Simulation summary

At the DFT (PBEsol) level, Cs2TaI6 (space group Fm-3m) (remark: without LO-TO splitting) shows a highest phonon wavenumber at q = 0 (without LO–TO splitting) of 160 cm^-1.